DFT results

* LiCo2O4 (P2/m): hybrid DFT (HSE06) max. atomic moment 0.99 Bohr magnetons, spontaneous magnetization 0.00 T, energy of the lowest non-ferromagnetic order relative to the ferromagnetic state -16 meV per magnetic atom
* Lu7Y2Pd6Cu (C2/m): DFT (r2SCAN) max. atomic moment 0.09 Bohr magnetons, spontaneous magnetization 0.03 T, spin polarization ratio at the Fermi energy (absolute value) 9 %, energy of the lowest non-ferromagnetic order relative to the ferromagnetic state 13 meV per magnetic atom
* Ba2Mn2SbAsF2 (P4/nmm): DFT (r2SCAN) max. atomic moment 4.14 Bohr magnetons, spontaneous magnetization 0.00 T, energy of the lowest non-ferromagnetic order relative to the ferromagnetic state -362 meV per magnetic atom
* Li2IrF (R-3m): DFT (r2SCAN) (remark: the magnetic order is undecided) max. atomic moment 0.15 Bohr magnetons, spin polarization ratio at the Fermi energy (absolute value) 13 %
* MgPuO4 (Cmmm): DFT (r2SCAN) max. atomic moment 1.95 Bohr magnetons, spontaneous magnetization 0.00 T, energy of the lowest non-ferromagnetic order relative to the ferromagnetic state -3 meV per magnetic atom
* ZrHg (P4/mmm): DFT (r2SCAN) (remark: the magnetic order is undecided) max. atomic moment 0.50 Bohr magnetons, spontaneous magnetization 0.00 T, spin polarization ratio at the Fermi energy (absolute value) 0.0 %, energy of the lowest non-ferromagnetic order relative to the ferromagnetic state -3 meV per magnetic atom
* MnFe5Si2 (P4/mmm): DFT (r2SCAN) max. atomic moment 2.75 Bohr magnetons, spontaneous magnetization 0.00 T, spin polarization ratio at the Fermi energy (absolute value) 0.0 %, energy of the lowest non-ferromagnetic order relative to the ferromagnetic state -25.7 meV per magnetic atom
* TiFeRh2 (Fm-3m): DFT (r2SCAN) max. atomic moment 3.42 Bohr magnetons, spontaneous magnetization 0.90 T, spin polarization ratio at the Fermi energy (absolute value) 54 %, energy of the lowest non-ferromagnetic order relative to the ferromagnetic state 63 meV per magnetic atom
* Li2MnP2 (P-3m1): DFT (r2SCAN) max. atomic moment 3.35 Bohr magnetons, spontaneous magnetization 0.47 T, spin polarization ratio at the Fermi energy (absolute value) 79 %, energy of the lowest non-ferromagnetic order relative to the ferromagnetic state 16 meV per magnetic atom
* Ti2O3 (P-4m2): r2SCAN+rVV10 max. atomic moment 0.27 Bohr magnetons, spontaneous magnetization 0.00 T, spin polarization ratio at the Fermi energy (absolute value) 0.0 %, energy of the lowest non-ferromagnetic order relative to the ferromagnetic state -7 meV per magnetic atom
* LaBiMn2O6 (R3): PBE0 max. atomic moment 4.08 Bohr magnetons, spontaneous magnetization 0.77 T
* ScCrB4 (P6/mmm): DFT (r2SCAN) max. atomic moment 1.90 Bohr magnetons, spontaneous magnetization 0.00 T, spin polarization ratio at the Fermi energy (absolute value) 0.0 %, energy of the lowest non-ferromagnetic order relative to the ferromagnetic state -73.1 meV per magnetic atom
* TiNi2Si2 (I4/mmm): DFT (r2SCAN) (remark: the magnetic order is undecided) max. atomic moment 0.12 Bohr magnetons, spontaneous magnetization 0.07 T, spin polarization ratio at the Fermi energy (absolute value) 15 %, energy of the lowest non-ferromagnetic order relative to the ferromagnetic state 1 meV per magnetic atom
* Ba2ZnSi (P6_3/mmc): DFT (r2SCAN) max. atomic moment 0.03 Bohr magnetons, spontaneous magnetization 0.01 T, spin polarization ratio at the Fermi energy (absolute value) 10 %
* Tc2AlSi2 (I4/mmm): DFT (r2SCAN) max. atomic moment 0.07 Bohr magnetons, spontaneous magnetization 0.04 T, spin polarization ratio at the Fermi energy (absolute value) 11 %
* VCrH2 (P2/m): DFT (r2SCAN) max. atomic moment 2.18 Bohr magnetons, spontaneous magnetization 0.00 T, spin polarization ratio at the Fermi energy (absolute value) 0.0 %, energy of the lowest non-ferromagnetic order relative to the ferromagnetic state -150.9 meV per magnetic atom